compound & case & method & remark & result \\
\hline
In-Ga-Zn oxide (amorphous, 2:1:3 metal atomic ratio) & Zn atom (bonded to 4 O; 1.91 Å from the defect) at an O vacancy (charge 0; the missing O was bonded to 2 In and 2 Zn; nearest metals Zn at 1.4 Å, In at 1.8 Å, Zn at 1.9 Å, In at 2.5 Å and In at 3.5 Å) & r²SCAN & such values missed their lab check; a learned potential made the glass & ⁶⁷Zn C_Q -6.0 MHz; electric field gradient asymmetry parameter 0.62 \\
amorphous gallium zinc oxide with an atomic Ga:Zn ratio of 1:5 & Zn atom (bonded to 4 O at 1.96 to 2.06 Å) (the 2nd highest in coupling of 3 such), quenched, defect-free, sample ID 4 & HSE06 on r2SCAN geometries & such values missed their lab check; a learned potential made the glass & ⁶⁷Zn C_Q 20.2 MHz \\
amorphous gallium zinc oxide with an atomic Ga:Zn ratio of 2:1 & Zn atom (bonded to 4 O; 3.54 Å from the defect) at interstitial H (charge +1; as a hydroxyl; nearest metals Ga at 2.5 Å, Zn at 2.6 Å, Ga at 3.2 Å, Zn at 3.3 Å and Ga at 3.3 Å) & r²SCAN & such values missed their lab check; a learned potential made the glass; includes a lasting rearrangement of the glass & ⁶⁷Zn C_Q 46.4 MHz; electric field gradient asymmetry parameter 0.85 \\
amorphous indium zinc oxide with an atomic In:Zn ratio of 1:2 & Zn atom (bonded to 4 O; 3.54 Å from the defect) at an O vacancy holding two H (charge 0; as two H on metals; the missing O was bonded to 1 In and 3 Zn; nearest metals Zn at 1.9 Å, Zn at 2.0 Å, In at 2.1 Å, Zn at 2.7 Å and Zn at 2.9 Å) & HSE06 on r2SCAN geometries & such values missed their lab check; a learned potential made the glass & ⁶⁷Zn C_Q 34.2 MHz \\
amorphous In-Zn oxide (In:Zn = 1:5) & Zn atom (bonded to 4 O; 2.54 Å from the defect) at an O vacancy holding two H (charge +2; as one H on metal and a hydroxyl; the missing O was bonded to 4 Zn; nearest metals Zn at 1.7 Å, Zn at 2.0 Å, Zn at 2.2 Å, Zn at 2.6 Å and In at 3.1 Å) & HSE06 on r2SCAN geometries & such values missed their lab check; a learned potential made the glass; includes a lasting rearrangement of the glass; the sign means little, as η is near 1 & ⁶⁷Zn C_Q -24.9 MHz \\
In-Ga-Zn oxide (amorphous, 1:3:6 metal atomic ratio) & Zn atom (bonded to 5 O; 2.29 Å from the defect) at an O vacancy with one H 3.7 Å away (charge -1; as H on metal; the missing O was bonded to 1 Ga and 3 Zn; the metals nearest to the vacant site are Ga at 1.3 Å, Ga at 1.7 Å, Zn at 2.3 Å, Zn at 3.3 Å and Zn at 3.4 Å) & r²SCAN & such values missed their lab check; a learned potential made the glass; metals trap two of the electrons, and in HSE06 such forms are almost never as stable as charge +1 & ⁶⁷Zn C_Q 18.3 MHz; electric field gradient asymmetry parameter 0.47 \\
amorphous Ga-Zn oxide (Ga:Zn = 1:1) & Zn atom (bonded to 4 O at 1.90 to 2.21 Å), defect-free, quenched sample 5 & HSE06 on r2SCAN geometries & such values missed their lab check; a learned potential made the glass & ⁶⁷Zn C_Q -23.5 MHz \\
amorphous In-Zn oxide (In:Zn = 2:1) & Zn atom (bonded to 4 O; 3.61 Å from the defect) (the higher in coupling of 2 such) at an O vacancy (charge 0; the missing O was bonded to 1 In and 3 Zn; nearest metals Zn at 1.9 Å, In at 2.2 Å, Zn at 2.3 Å, Zn at 2.3 Å and In at 3.3 Å) & r²SCAN & such values missed their lab check; a learned potential made the glass; includes a lasting rearrangement of the glass & ⁶⁷Zn C_Q 17.0 MHz; electric field gradient asymmetry parameter 0.80 \\
amorphous gallium zinc oxide with an atomic Ga:Zn ratio of 1:2 & Zn atom (bonded to 4 O; 3.22 Å from the defect) at an O vacancy holding one H (charge +1; as H on metal; the missing O was bonded to 1 Ga and 3 Zn; nearest metals Zn at 1.8 Å, Zn at 1.9 Å, Zn at 2.8 Å, Ga at 3.0 Å and Zn at 3.2 Å) & r²SCAN & such values missed their lab check; a learned potential made the glass; includes a lasting rearrangement of the glass & ⁶⁷Zn C_Q -16.1 MHz; electric field gradient asymmetry parameter 0.46 \\
amorphous In-Ga-Zn oxide (In:Ga:Zn = 2:1:2) & Zn atom (bonded to 4 O at 1.90 to 2.05 Å), defect-free, quenched sample 7 & r²SCAN & such values missed their lab check; a learned potential made the glass; the sign means little, as η is near 1 & ⁶⁷Zn C_Q -19.3 MHz; electric field gradient asymmetry parameter 0.94 \\
In-Ga-Zn oxide (amorphous, 1:1:2 metal atomic ratio) & Zn atom (bonded to 4 O at 1.91 to 2.01 Å), quenched, defect-free, sample ID 8 & HSE06 on r2SCAN geometries & such values missed their lab check; a learned potential made the glass & ⁶⁷Zn C_Q 43.3 MHz \\
amorphous indium zinc oxide with an atomic In:Zn ratio of 1:3 & Zn atom (bonded to 5 O; 3.00 Å from the defect) at an O vacancy holding one H (charge +1; as H on metal; the missing O was bonded to 1 In and 3 Zn; nearest metals In at 1.8 Å, Zn at 2.1 Å, Zn at 2.2 Å, Zn at 2.2 Å and In at 3.3 Å) & LAK on r2SCAN geometries & such values missed their lab check; a learned potential made the glass & ⁶⁷Zn C_Q -15.4 MHz \\